DFT results

At the LAK with a full core hole on r2SCAN geometries level, an O atom (neighbours Ga at 1.83 Å (which has 4 O), Zn at 1.90 Å (3 O), In at 2.10 Å (5 O); 2.88 Å from the defect) at an O vacancy (charge +2; the missing O was bonded to 2 Ga and 1 Zn; nearest metals Ga at 2.5 Å, Ga at 2.9 Å, Zn at 3.0 Å, Ga at 3.6 Å and In at 3.8 Å) in low-density amorphous InGaZnO4 (4.75 g/cm³) (broadening of 1 eV, energy axis shifted so the ZnO peak matches experiment) (remark: such values missed their lab check; a learned potential made the glass) shows an onset of the O K-edge absorption (where the cross-section reaches 0.25 Mb) of 532.22 eV, a centroid of the O K-edge absorption (over 528 to 548 eV) of 538.39 eV, a peak energy of the O K-edge absorption (1st of 4 peaks) of 534.2 eV, a peak energy of the O K-edge absorption (2nd of 4 peaks) of 539.1 eV, a peak energy of the O K-edge absorption (3rd of 4 peaks) of 543.6 eV and a peak energy of the O K-edge absorption (4th of 4 peaks) of 546.7 eV.

At the r2SCAN with a full core hole level, an O atom (neighbours Zn at 1.94 Å (which has 4 O), In at 2.15 Å (6 O), Zn at 2.21 Å (5 O), In at 2.23 Å (5 O)) in amorphous In-Zn oxide (In:Zn = 2:1) (defect-free, quenched sample 4, 1 eV broadening, energy scale calibrated to ZnO's measured peak) (remark: such values missed their lab check; a learned potential made the glass) shows an onset of the O K-edge absorption (where the cross-section reaches 0.25 Mb) of 531.39 eV, a centroid of the O K-edge absorption (over 528 to 548 eV) of 538.38 eV, a peak energy of the O K-edge absorption (1st of 3 peaks) of 532.9 eV, a peak energy of the O K-edge absorption (2nd of 3 peaks) of 538.1 eV and a peak energy of the O K-edge absorption (3rd of 3 peaks) of 542.9 eV.

According to r2SCAN with a full core hole, an O atom (neighbours In at 2.09 Å (which has 5 O), In at 2.14 Å (6 O), In at 2.18 Å (6 O), In at 2.31 Å (6 O)) in amorphous indium gallium zinc oxide with an atomic ratio of In:Ga:Zn = 3:1:1 (non-defective cell, melt-quench realization 7, spectrum broadened by 1 eV, photon energies calibrated using the experimental ZnO peak) (remark: such values missed their lab check; a learned potential made the glass) has an onset of the O K-edge absorption (where the cross-section reaches 0.25 Mb) of 531.85 eV, a centroid of the O K-edge absorption (over 528 to 548 eV) of 538.13 eV, a peak energy of the O K-edge absorption (1st of 2 peaks) of 534.0 eV and a peak energy of the O K-edge absorption (2nd of 2 peaks) of 538.8 eV.

At the r2SCAN with half a core hole level, an O atom (neighbours Ga at 1.87 Å (which has 5 O), Zn at 1.97 Å (4 O), In at 2.18 Å (6 O), In at 2.49 Å (6 O)) in amorphous indium gallium zinc oxide with an atomic ratio of In:Ga:Zn = 2:1:3 (non-defective cell, melt-quench realization 6, spectrum broadened by 1 eV, photon energies calibrated using the experimental ZnO peak) (remark: such values missed their lab check; a learned potential made the glass) shows an onset of the O K-edge absorption (where the cross-section reaches 0.25 Mb) of 531.42 eV, a centroid of the O K-edge absorption (over 528 to 548 eV) of 539.31 eV, a peak energy of the O K-edge absorption (1st of 4 peaks) of 534.6 eV, a peak energy of the O K-edge absorption (2nd of 4 peaks) of 537.4 eV, a peak energy of the O K-edge absorption (3rd of 4 peaks) of 540.3 eV and a peak energy of the O K-edge absorption (4th of 4 peaks) of 543.7 eV.

At the r2SCAN with a full core hole level, an O atom (neighbours Ga at 1.82 Å (which has 4 O), Zn at 1.92 Å (4 O), In at 2.06 Å (5 O)) in amorphous indium gallium zinc oxide with an atomic ratio of In:Ga:Zn = 2:1:1 (non-defective cell, melt-quench realization 7, spectrum broadened by 1 eV, photon energies calibrated using the experimental ZnO peak) (remark: such values missed their lab check; a learned potential made the glass) shows an onset of the O K-edge absorption (where the cross-section reaches 0.25 Mb) of 532.26 eV, a centroid of the O K-edge absorption (over 528 to 548 eV) of 538.64 eV, a peak energy of the O K-edge absorption (1st of 4 peaks) of 534.5 eV, a peak energy of the O K-edge absorption (2nd of 4 peaks) of 536.5 eV, a peak energy of the O K-edge absorption (3rd of 4 peaks) of 539.5 eV and a peak energy of the O K-edge absorption (4th of 4 peaks) of 544.2 eV.

According to LAK with a full core hole on r2SCAN geometries, an O atom (neighbours Ga at 1.93 Å (which has 5 O), Zn at 1.98 Å (4 O), Ga at 1.98 Å (5 O), Ga at 2.05 Å (5 O)) in amorphous indium gallium zinc oxide with an atomic ratio of In:Ga:Zn = 1:4:1 (non-defective cell, melt-quench realization 7, spectrum broadened by 1 eV, photon energies calibrated using the experimental ZnO peak) (remark: such values missed their lab check; a learned potential made the glass) has an onset of the O K-edge absorption (where the cross-section reaches 0.25 Mb) of 532.85 eV, a centroid of the O K-edge absorption (over 528 to 548 eV) of 538.97 eV, a peak energy of the O K-edge absorption (1st of 2 peaks) of 534.5 eV and a peak energy of the O K-edge absorption (2nd of 2 peaks) of 540.1 eV.

At the r2SCAN with half a core hole level, an O atom (neighbours In at 2.17 Å (which has 6 O), In at 2.19 Å (6 O), In at 2.35 Å (6 O), In at 2.40 Å (5 O); 3.86 Å from the defect) at an O vacancy (charge 0; the missing O was bonded to 4 In; nearest metals In at 1.8 Å, In at 2.0 Å, In at 2.4 Å, In at 2.7 Å and In at 3.6 Å) in amorphous indium gallium zinc oxide with an atomic ratio of In:Ga:Zn = 4:1:1 (broadening of 1 eV, energy axis shifted so the ZnO peak matches experiment) (remark: such values missed their lab check; a learned potential made the glass; it may ionize in a larger cell) shows an onset of the O K-edge absorption (where the cross-section reaches 0.25 Mb) of 530.95 eV, a centroid of the O K-edge absorption (over 528 to 548 eV) of 537.54 eV, a peak energy of the O K-edge absorption (1st of 2 peaks) of 533.2 eV and a peak energy of the O K-edge absorption (2nd of 2 peaks) of 536.9 eV.

According to r2SCAN with half a core hole, the O atom (of those within 4 Å) whose 1s level changes most at an O vacancy (charge 0) in amorphous oxide of In and Zn in the atomic ratio 1:3 (remark: such values missed their lab check; a learned potential made the glass; most sites may ionize in a larger cell; some sites aren't minima in HSE06; some sites include a lasting rearrangement of the glass) has an onset of the O K-edge absorption (where the cross-section reaches 0.25 Mb, with 1 eV broadening, calibrated to ZnO's measured peak, mean over the 11 sites where it's bonded to 1 In and 3 Zn) of 531.24 eV, an onset of the O K-edge absorption (where the cross-section reaches 0.25 Mb, with 1 eV broadening, calibrated to ZnO's measured peak, mean over the 7 sites where it's bonded to 4 Zn) of 531.71 eV, a centroid of the O K-edge absorption (over 528 to 548 eV, with 1 eV broadening, calibrated to ZnO's measured peak, mean over 27 sites) of 538.60 eV, a centroid of the O K-edge absorption (over 528 to 548 eV, with 1 eV broadening, calibrated to ZnO's measured peak, lowest of 27 sites) of 537.94 eV, a centroid of the O K-edge absorption (over 528 to 548 eV, with 1 eV broadening, calibrated to ZnO's measured peak, highest of 27 sites) of 539.16 eV and a scatter (1σ) of the centroid of the O K-edge absorption (over 27 sites) of 0.33 eV.

According to r2SCAN with half a core hole, an O atom (neighbours Zn at 1.94 Å (which has 4 O), Zn at 1.96 Å (4 O), Zn at 1.99 Å (4 O), Zn at 2.00 Å (4 O)) in amorphous indium gallium zinc oxide with an atomic ratio of In:Ga:Zn = 5:1:6 (non-defective cell, melt-quench realization 6, spectrum broadened by 1 eV, photon energies calibrated using the experimental ZnO peak) (remark: such values missed their lab check; a learned potential made the glass) has an onset of the O K-edge absorption (where the cross-section reaches 0.25 Mb) of 532.12 eV, a centroid of the O K-edge absorption (over 528 to 548 eV) of 538.80 eV, a peak energy of the O K-edge absorption (1st of 2 peaks) of 535.1 eV and a peak energy of the O K-edge absorption (2nd of 2 peaks) of 537.3 eV.

According to r2SCAN with half a core hole, an O atom (neighbours Ga at 1.88 Å (which has 4 O), Zn at 1.91 Å (4 O), Zn at 2.04 Å (5 O), Zn at 2.12 Å (5 O)) in amorphous Ga-Zn oxide (Ga:Zn = 1:5) (defect-free, quenched sample 3, 1 eV broadening, energy scale calibrated to ZnO's measured peak) (remark: such values missed their lab check; a learned potential made the glass) has an onset of the O K-edge absorption (where the cross-section reaches 0.25 Mb) of 532.27 eV, a centroid of the O K-edge absorption (over 528 to 548 eV) of 539.03 eV and a peak energy of the O K-edge absorption (the only peak) of 535.8 eV.

At the r2SCAN with a full core hole level, an O atom (neighbours Ga at 1.88 Å (which has 5 O), In at 2.07 Å (5 O), In at 2.22 Å (6 O); 3.53 Å from the defect) at an O vacancy (charge +2; the missing O was bonded to 2 In and 1 Ga; nearest metals Ga at 2.6 Å, In at 2.6 Å, In at 2.8 Å, In at 3.2 Å and In at 3.4 Å) in amorphous In-Ga oxide (In:Ga = 2:1) (1 eV broadening, energy scale calibrated to ZnO's measured peak) (remark: such values missed their lab check; a learned potential made the glass; includes a lasting rearrangement of the glass) shows an onset of the O K-edge absorption (where the cross-section reaches 0.25 Mb) of 531.51 eV, a centroid of the O K-edge absorption (over 528 to 548 eV) of 538.44 eV, a peak energy of the O K-edge absorption (1st of 4 peaks) of 533.8 eV, a peak energy of the O K-edge absorption (2nd of 4 peaks) of 536.7 eV, a peak energy of the O K-edge absorption (3rd of 4 peaks) of 539.0 eV and a peak energy of the O K-edge absorption (4th of 4 peaks) of 546.7 eV.

According to r2SCAN with half a core hole, an O atom (of a hydroxyl; neighbours Ga at 1.90 Å (which has 4 O), Ga at 2.04 Å (5 O); H at 0.982 Å; 0.98 Å from the defect) at interstitial H (charge +1; as a hydroxyl; nearest metals Ga at 2.3 Å, Ga at 2.4 Å, Ga at 2.6 Å, Zn at 2.6 Å and Ga at 3.1 Å) in amorphous Ga-Zn oxide (Ga:Zn = 5:1) (1 eV broadening, energy scale calibrated to ZnO's measured peak) (remark: such values missed their lab check; a learned potential made the glass) has an onset of the O K-edge absorption (where the cross-section reaches 0.25 Mb) of 534.28 eV, a centroid of the O K-edge absorption (over 528 to 548 eV) of 540.39 eV, a peak energy of the O K-edge absorption (1st of 3 peaks) of 537.8 eV, a peak energy of the O K-edge absorption (2nd of 3 peaks) of 542.5 eV and a peak energy of the O K-edge absorption (3rd of 3 peaks) of 545.6 eV.

At the r2SCAN with a full core hole level, an O atom (of a hydroxyl; neighbours Ga at 1.85 Å (which has 4 O), Zn at 1.97 Å (4 O); H at 0.984 Å; 0.98 Å from the defect) at interstitial H (charge +1; as a hydroxyl; nearest metals Ga at 2.4 Å, Zn at 2.5 Å, Ga at 2.6 Å, Zn at 3.1 Å and Zn at 3.1 Å) in amorphous oxide of Ga and Zn in the atomic ratio 1:1 (broadening of 1 eV, energy axis shifted so the ZnO peak matches experiment) (remark: such values missed their lab check; a learned potential made the glass; includes a lasting rearrangement of the glass) shows an onset of the O K-edge absorption (where the cross-section reaches 0.25 Mb) of 533.83 eV, a centroid of the O K-edge absorption (over 528 to 548 eV) of 539.70 eV and a peak energy of the O K-edge absorption (the only peak) of 538.8 eV.

According to r2SCAN with a full core hole, an O atom (neighbours Ga at 1.88 Å (which has 4 O), Ga at 1.91 Å (4 O), Zn at 1.93 Å (3 O); 2.98 Å from the defect) at an O vacancy (charge +2; the missing O was bonded to 2 Ga and 1 Zn; nearest metals Zn at 2.6 Å, Zn at 3.0 Å, Ga at 3.1 Å, Ga at 3.2 Å and Ga at 3.6 Å) in amorphous oxide of Ga and Zn in the atomic ratio 2:1 (broadening of 1 eV, energy axis shifted so the ZnO peak matches experiment) (remark: such values missed their lab check; a learned potential made the glass) has an onset of the O K-edge absorption (where the cross-section reaches 0.25 Mb) of 532.75 eV, a centroid of the O K-edge absorption (over 528 to 548 eV) of 538.48 eV, a peak energy of the O K-edge absorption (1st of 3 peaks) of 533.9 eV, a peak energy of the O K-edge absorption (2nd of 3 peaks) of 537.6 eV and a peak energy of the O K-edge absorption (3rd of 3 peaks) of 542.4 eV.

At the r2SCAN with half a core hole level, an O atom (neighbours Ga at 1.90 Å (which has 4 O), Zn at 2.20 Å (4 O), In at 2.24 Å (6 O), In at 2.25 Å (5 O)) in amorphous indium gallium zinc oxide with an atomic ratio of In:Ga:Zn = 1:1:2 (non-defective cell, melt-quench realization 7, spectrum broadened by 1 eV, photon energies calibrated using the experimental ZnO peak) (remark: such values missed their lab check; a learned potential made the glass) shows an onset of the O K-edge absorption (where the cross-section reaches 0.25 Mb) of 531.92 eV, a centroid of the O K-edge absorption (over 528 to 548 eV) of 538.40 eV, a peak energy of the O K-edge absorption (1st of 2 peaks) of 533.6 eV and a peak energy of the O K-edge absorption (2nd of 2 peaks) of 541.9 eV.

At the r2SCAN with half a core hole level, an O atom (of a hydroxyl; neighbours In at 2.12 Å (which has 5 O), In at 2.14 Å (5 O); H at 0.981 Å; 0.98 Å from the defect) at interstitial H (charge +1; as a hydroxyl; nearest metals In at 2.6 Å, In at 2.7 Å, In at 2.7 Å, Zn at 2.9 Å and Ga at 3.0 Å) in amorphous In-Ga-Zn oxide (In:Ga:Zn = 3:1:2) (1 eV broadening, energy scale calibrated to ZnO's measured peak) (remark: such values missed their lab check; a learned potential made the glass; the structure isn't a minimum in HSE06) shows an onset of the O K-edge absorption (where the cross-section reaches 0.25 Mb) of 533.16 eV, a centroid of the O K-edge absorption (over 528 to 548 eV) of 539.90 eV, a peak energy of the O K-edge absorption (1st of 3 peaks) of 534.7 eV, a peak energy of the O K-edge absorption (2nd of 3 peaks) of 539.1 eV and a peak energy of the O K-edge absorption (3rd of 3 peaks) of 547.3 eV.

At the r2SCAN with a full core hole level, an O atom (of a hydroxyl; neighbours Ga at 1.86 Å (which has 4 O), Ga at 1.88 Å (5 O); H at 0.994 Å; 0.99 Å from the defect) at interstitial H (charge +1; as a hydroxyl; nearest metals Ga at 2.5 Å, Ga at 2.6 Å, Ga at 2.8 Å, Ga at 2.9 Å and In at 3.1 Å) in amorphous oxide of In and Ga in the atomic ratio 1:2 (broadening of 1 eV, energy axis shifted so the ZnO peak matches experiment) (remark: such values missed their lab check; a learned potential made the glass; includes a lasting rearrangement of the glass) shows an onset of the O K-edge absorption (where the cross-section reaches 0.25 Mb) of 534.34 eV, a centroid of the O K-edge absorption (over 528 to 548 eV) of 539.97 eV, a peak energy of the O K-edge absorption (1st of 3 peaks) of 536.0 eV, a peak energy of the O K-edge absorption (2nd of 3 peaks) of 538.8 eV and a peak energy of the O K-edge absorption (3rd of 3 peaks) of 541.5 eV.

At the LAK with a full core hole on r2SCAN geometries level, an O atom (neighbours Ga at 1.82 Å (which has 4 O), Ga at 1.89 Å (4 O), Ga at 1.91 Å (4 O); 2.5 Å from the defect) at an O vacancy (charge +2; the missing O was bonded to 2 Ga and 2 Zn; nearest metals Zn at 2.1 Å, Ga at 2.2 Å, Ga at 2.5 Å, Zn at 2.6 Å and Zn at 3.1 Å) in amorphous oxide of Ga and Zn in the atomic ratio 1:2 (broadening of 1 eV, energy axis shifted so the ZnO peak matches experiment) (remark: such values missed their lab check; a learned potential made the glass; includes a lasting rearrangement of the glass) shows an onset of the O K-edge absorption (where the cross-section reaches 0.25 Mb) of 532.63 eV, a centroid of the O K-edge absorption (over 528 to 548 eV) of 539.01 eV, a peak energy of the O K-edge absorption (1st of 2 peaks) of 534.0 eV and a peak energy of the O K-edge absorption (2nd of 2 peaks) of 544.6 eV.

At the r2SCAN with a full core hole level, an O atom (neighbours Ga at 1.81 Å (which has 4 O), Ga at 1.97 Å (6 O), In at 2.16 Å (6 O)) in amorphous indium gallium zinc oxide with an atomic ratio of In:Ga:Zn = 2:3:1 (non-defective cell, melt-quench realization 4, spectrum broadened by 1 eV, photon energies calibrated using the experimental ZnO peak) (remark: such values missed their lab check; a learned potential made the glass) shows an onset of the O K-edge absorption (where the cross-section reaches 0.25 Mb) of 532.19 eV, a centroid of the O K-edge absorption (over 528 to 548 eV) of 538.65 eV, a peak energy of the O K-edge absorption (1st of 2 peaks) of 534.9 eV and a peak energy of the O K-edge absorption (2nd of 2 peaks) of 538.6 eV.

At the r2SCAN with a full core hole level, an O atom (neighbours Ga at 1.81 Å (which has 4 O), Ga at 1.85 Å (5 O), Ga at 1.96 Å (3 O); 2.5 Å from the defect) at an O vacancy (charge 0; the missing O was bonded to 2 Ga; nearest metals Ga at 1.4 Å, Ga at 1.6 Å, Ga at 2.7 Å, Ga at 3.6 Å and Ga at 3.6 Å) in amorphous Ga2O3 (a-Ga2O3) (broadening of 1 eV, energy axis shifted so the ZnO peak matches experiment) (remark: such values missed their lab check; a learned potential made the glass) shows an onset of the O K-edge absorption (where the cross-section reaches 0.25 Mb) of 533.08 eV, a centroid of the O K-edge absorption (over 528 to 548 eV) of 539.18 eV, a peak energy of the O K-edge absorption (1st of 3 peaks) of 534.4 eV, a peak energy of the O K-edge absorption (2nd of 3 peaks) of 536.3 eV and a peak energy of the O K-edge absorption (3rd of 3 peaks) of 544.3 eV.

At the r2SCAN with a full core hole level, an O atom (neighbours In at 2.06 Å (which has 4 O), In at 2.13 Å (6 O), In at 2.13 Å (6 O), In at 2.46 Å (6 O)) in amorphous oxide of In and Zn in the atomic ratio 5:1 (non-defective cell, melt-quench realization 5, spectrum broadened by 1 eV, photon energies calibrated using the experimental ZnO peak) (remark: such values missed their lab check; a learned potential made the glass) shows an onset of the O K-edge absorption (where the cross-section reaches 0.25 Mb) of 531.19 eV, a centroid of the O K-edge absorption (over 528 to 548 eV) of 538.46 eV, a peak energy of the O K-edge absorption (1st of 2 peaks) of 534.1 eV and a peak energy of the O K-edge absorption (2nd of 2 peaks) of 539.4 eV.